Computed values

At the GGA-PBEsol level, In2GaPSb2 [P3m1] shows an elastic stiffness constant C44 of 22.88 GPa, a VRH Poisson's ratio of 0.287, an empirically predicted hardness H_V of 3.853 GPa, a longitudinal sound velocity v_l (polycrystalline) of 3.978 km s⁻¹, a v_t (polycrystal) of 2.174 km s⁻¹ and an elastic Debye temperature θ_D of 233.8 K. At the optPBE-vdW level, BaRuF6 [R-3m] shows an elastic stiffness constant C44 of 11.91 GPa, a maximum local spin moment of 1.534 Bohr magnetons, a VRH Poisson's ratio of 0.361, a longitudinal sound velocity v_l (polycrystalline) of 4.003 km s⁻¹, a v_t (polycrystal) of 1.869 km s⁻¹ and an elastic Debye temperature θ_D of 253.9 K. At the GGA-PBEsol level, GaAl2BAs4 [P3m1] shows an elastic stiffness constant C44 of 35.69 GPa, a VRH Poisson's ratio of 0.266, an empirically predicted hardness H_V of 6.614 GPa, a longitudinal sound velocity v_l (polycrystalline) of 5.580 km s⁻¹, a v_t (polycrystal) of 3.153 km s⁻¹ and an elastic Debye temperature θ_D of 381.8 K. At the MACE-MPA-0 (machine-learned potential) level, Ba3Mg3Sb2AsH3 [R3] shows an elastic stiffness constant C44 of 31.45 GPa, a VRH Poisson's ratio of 0.203, a longitudinal sound velocity v_l (polycrystalline) of 3.848 km s⁻¹, a v_t (polycrystal) of 2.349 km s⁻¹ and an elastic Debye temperature θ_D of 265.3 K. At the PET-OMat-S (machine-learned potential) level, K2Zn2PAs [P-6m2] shows an elastic stiffness constant C44 of 14.64 GPa, a VRH Poisson's ratio of 0.196, a longitudinal sound velocity v_l (polycrystalline) of 4.506 km s⁻¹, a v_t (polycrystal) of 2.771 km s⁻¹ and an elastic Debye temperature θ_D of 306.4 K. According to PET-OMat-S (machine-learned potential), BeCd4SSe4 [R3m] has an elastic stiffness constant C44 of 16.13 GPa, a VRH Poisson's ratio of 0.348, a longitudinal sound velocity v_l (polycrystalline) of 3.747 km s⁻¹, a v_t (polycrystal) of 1.808 km s⁻¹ and an elastic Debye temperature θ_D of 202.8 K. At the SevenNet-l3i5 (machine-learned potential) level, HfNbGaC [P-3m1] shows an elastic stiffness constant C44 of 79.92 GPa, a VRH Poisson's ratio of 0.317, a longitudinal sound velocity v_l (polycrystalline) of 5.090 km s⁻¹, a v_t (polycrystal) of 2.636 km s⁻¹ and an elastic Debye temperature θ_D of 352.1 K. According to GGA-PBEsol, RbNiPF6 [P3] has an elastic stiffness constant C44 of 6.29 GPa, a maximum local spin moment of 1.546 Bohr magnetons, a VRH Poisson's ratio of 0.333, a longitudinal sound velocity v_l (polycrystalline) of 2.035 km s⁻¹, a v_t (polycrystal) of 1.018 km s⁻¹ and an elastic Debye temperature θ_D of 130.9 K. At the PET-MAD-S 1.6 (machine-learned potential) level, In3Ga3AlP7 [R3m] shows an elastic stiffness constant C44 of 34.39 GPa, a VRH Poisson's ratio of 0.271, an empirically predicted hardness H_V of 5.858 GPa, a longitudinal sound velocity v_l (polycrystalline) of 5.427 km s⁻¹, a v_t (polycrystal) of 3.043 km s⁻¹ and an elastic Debye temperature θ_D of 356.8 K. According to HSE, PdAgZn2 [Fm-3m] has an elastic stiffness constant C44 of 68.21 GPa and a VRH Poisson's ratio of 0.382. At the PET-OMat-S (machine-learned potential) level, MnPd5 [P-62m] (remark: not the ground state) shows an elastic stiffness constant C44 of 44.22 GPa, a VRH Poisson's ratio of 0.355, a longitudinal sound velocity v_l (polycrystalline) of 4.540 km s⁻¹, a v_t (polycrystal) of 2.155 km s⁻¹ and an elastic Debye temperature θ_D of 291.4 K. At the SevenNet-l3i5 (machine-learned potential) level, LaTlSSe [P-6m2] shows an elastic stiffness constant C44 of 11.87 GPa, a VRH Poisson's ratio of 0.320, a longitudinal sound velocity v_l (polycrystalline) of 3.056 km s⁻¹, a v_t (polycrystal) of 1.574 km s⁻¹ and an elastic Debye temperature θ_D of 166.8 K. At the PET-OMat-S (machine-learned potential) level, NaLi2BiCl6 [R3] shows an elastic stiffness constant C44 of 6.16 GPa, a VRH Poisson's ratio of 0.291, a longitudinal sound velocity v_l (polycrystalline) of 3.064 km s⁻¹, a v_t (polycrystal) of 1.665 km s⁻¹ and an elastic Debye temperature θ_D of 190.4 K. At the MACE-MPA-0 (machine-learned potential) level, Zr2CuGe [P4/mmm] shows an elastic stiffness constant C44 of 66.61 GPa, a VRH Poisson's ratio of 0.349, a longitudinal sound velocity v_l (polycrystalline) of 4.547 km s⁻¹, a v_t (polycrystal) of 2.191 km s⁻¹ and an elastic Debye temperature θ_D of 281.0 K. At the PET-OMAD-S (machine-learned potential) level, AgAl3As2Te2 [P-4m2] shows an elastic stiffness constant C44 of 26.36 GPa, a VRH Poisson's ratio of 0.323, a longitudinal sound velocity v_l (polycrystalline) of 4.313 km s⁻¹, a v_t (polycrystal) of 2.205 km s⁻¹ and an elastic Debye temperature θ_D of 247.5 K. According to MACE-MPA-0 (machine-learned potential), ZrAgAl [I4mm] has an elastic stiffness constant C44 of 70.95 GPa, a VRH Poisson's ratio of 0.309, a longitudinal sound velocity v_l (polycrystalline) of 4.921 km s⁻¹, a v_t (polycrystal) of 2.589 km s⁻¹ and an elastic Debye temperature θ_D of 327.3 K.